Simulation summary

PET-OMAD-S+D3(BJ) (machine-learned potential) predicts that Sn₄PtS₅Se₅ (space group Cm) has a shear modulus (Hill average) of 22.93 GPa, a Young's modulus (Hill average) of 59.11 GPa and a Poisson's ratio (Hill average) of 0.289.

MACE-MPA-0 (machine-learned potential) gives a neutral interstitial N atom (Nᵢ) in Hf₃Co₂Zn₃ (space group P31m) (24-atom cell, from the pure elements) a formation energy of -0.93 eV.

r²SCAN gives a neutral Co antisite on the Pd site (Co_Pd) in Ti₄Co₃Pd (space group R3̄m) (32-atom cell) a mean outward shift of the defect site's first shell of neighbours of -0.039 Å and a largest shift of a host atom of 0.074 Å.

rev-vdW-DF2 gives the (11-20) surface of GaAl3N3As (space group P3m1) (8.2 Å film) (remark: doubtful: it includes the strain energy of another functional's geometry) a surface energy of 0.76 J/m2.